{"formula": "TaLi11RbSb3S16", "sg": "P2_1, No. 4", "xc": "r2SCAN+rVV10", "crystallographic density D_x [g/cm^3]": 2.76, "energy relative to competing phases [meV per atom]": 26, "E_coh [eV/atom]": 3.72}
{"formula": "Hf3SiS8", "sg": "C2/m, No. 12", "xc": "r2SCAN+rVV10", "crystallographic density D_x [g/cm^3]": 4.99, "energy relative to competing phases [meV per atom]": 40, "E_coh [eV/atom]": 5.63}
{"formula": "TlHf2AsSe2", "sg": "P-3m1", "xc": "r2SCAN+rVV10", "crystallographic density D_x [g/cm^3]": 9.19, "E_coh [eV/atom]": 5.16, "N(E_F) [per eV per atom]": 0.47}
{"formula": "PtSr", "sg": "Fm-3m, No. 225", "xc": "DFT-r2SCAN", "crystallographic density D_x [g/cm^3]": 8.21, "energy relative to competing phases [meV per atom]": 216, "E_coh [eV/atom]": 4.42}
{"formula": "Os2LaB2", "sg": "I4/mmm, No. 139", "xc": "r2SCAN+rVV10", "crystallographic density D_x [g/cm^3]": 11.06, "energy relative to competing phases [meV per atom]": 96, "E_coh [eV/atom]": 7.20, "N(E_F) [per eV per atom]": 0.53}
{"formula": "K3Bi2As3O12", "sg": "C2/c, No. 15", "xc": "DFT-r2SCAN", "crystallographic density D_x [g/cm^3]": 5.12, "energy relative to competing phases [meV per atom]": -25, "E_coh [eV/atom]": 4.16}
{"formula": "CaNaK3Cl6", "sg": "R-3c, No. 167", "xc": "DFT-r2SCAN", "crystallographic density D_x [g/cm^3]": 2.11, "energy relative to competing phases [meV per atom]": 14, "E_coh [eV/atom]": 3.58}
{"formula": "Y5In4", "sg": "Pnma", "xc": "DFT-r2SCAN", "crystallographic density D_x [g/cm^3]": 5.80, "energy relative to competing phases [meV per atom]": 8, "E_coh [eV/atom]": 3.95, "N(E_F) [per eV per atom]": 0.79}
{"formula": "Zr2FeCo5B2", "sg": "P4/mbm", "xc": "DFT-r2SCAN", "crystallographic density D_x [g/cm^3]": 8.02, "energy relative to competing phases [meV per atom]": 66, "E_coh [eV/atom]": 5.60, "N(E_F) [per eV per atom]": 0.36}
{"formula": "OsMnHf2", "sg": "Fm-3m, No. 225", "xc": "DFT-r2SCAN", "crystallographic density D_x [g/cm^3]": 14.68, "energy relative to competing phases [meV per atom]": 64, "E_coh [eV/atom]": 6.41, "N(E_F) [per eV per atom]": 0.56}
{"formula": "ordered W0.6Mo0.4O3", "sg": "R3c, No. 161", "xc": "r2SCAN+U+rVV10", "crystallographic density D_x [g/cm^3]": 6.37, "energy relative to competing phases [meV per atom]": 20}
{"formula": "RbAl6Si2F27", "sg": "P-6m2", "xc": "DFT-r2SCAN", "crystallographic density D_x [g/cm^3]": 2.45, "energy relative to competing phases [meV per atom]": 35, "E_coh [eV/atom]": 5.21}
{"formula": "Na3InO3", "sg": "Pnma", "xc": "DFT-r2SCAN", "crystallographic density D_x [g/cm^3]": 4.01, "energy relative to competing phases [meV per atom]": 100, "E_coh [eV/atom]": 3.58}
{"formula": "ordered BaGe1.5Si0.5", "sg": "Imm2, No. 44", "xc": "r2SCAN+rVV10", "crystallographic density D_x [g/cm^3]": 5.31, "energy relative to competing phases [meV per atom]": 42, "E_coh [eV/atom]": 4.13, "N(E_F) [per eV per atom]": 0.34}
{"formula": "Nb6Sc5ZnO24", "sg": "P-1, No. 2", "xc": "DFT-r2SCAN", "crystallographic density D_x [g/cm^3]": 4.87, "energy relative to competing phases [meV per atom]": 38, "E_coh [eV/atom]": 6.71}
{"formula": "Mg4In2N", "sg": "Cmmm", "xc": "DFT-r2SCAN", "crystallographic density D_x [g/cm^3]": 4.45, "energy relative to competing phases [meV per atom]": 21, "E_coh [eV/atom]": 2.74, "N(E_F) [per eV per atom]": 0.19}
{"formula": "Ti5Ta3Al2B8C2", "sg": "P63/mmc", "xc": "DFT-r2SCAN", "crystallographic density D_x [g/cm^3]": 7.28, "energy relative to competing phases [meV per atom]": 40, "E_coh [eV/atom]": 6.87, "N(E_F) [per eV per atom]": 0.17}
{"formula": "ordered Sc0.5In0.5N", "sg": "I4_1/amd, No. 141", "xc": "DFT-r2SCAN", "crystallographic density D_x [g/cm^3]": 6.48, "E_coh [eV/atom]": 5.01}
{"formula": "ordered Sr0.9375Ca0.0625Cu2O2", "sg": "C2, No. 5", "xc": "B3LYP", "crystallographic density D_x [g/cm^3]": 5.26}
{"formula": "Zr5As4", "sg": "P63/mcm", "xc": "DFT-r2SCAN", "crystallographic density D_x [g/cm^3]": 7.39, "energy relative to competing phases [meV per atom]": 142, "E_coh [eV/atom]": 5.55, "N(E_F) [per eV per atom]": 0.60}
{"formula": "La2NaSb3SeI", "sg": "C2/m, No. 12", "xc": "r2SCAN+rVV10", "crystallographic density D_x [g/cm^3]": 6.07, "energy relative to competing phases [meV per atom]": 50, "E_coh [eV/atom]": 4.14, "N(E_F) [per eV per atom]": 0.10}
{"formula": "Hf3CBi", "sg": "Cmcm, No. 63", "xc": "DFT-r2SCAN", "crystallographic density D_x [g/cm^3]": 13.35, "energy relative to competing phases [meV per atom]": 0, "E_coh [eV/atom]": 6.38, "N(E_F) [per eV per atom]": 0.40}
{"formula": "Cu7PbCa8F32", "sg": "P2, No. 3", "xc": "r2SCAN+U", "crystallographic density D_x [g/cm^3]": 4.23, "energy relative to competing phases [meV per atom]": 18}
{"formula": "ZnCs6As2Se", "sg": "R-3m, No. 166", "xc": "r2SCAN+rVV10", "crystallographic density D_x [g/cm^3]": 3.97, "energy relative to competing phases [meV per atom]": 10, "E_coh [eV/atom]": 2.32}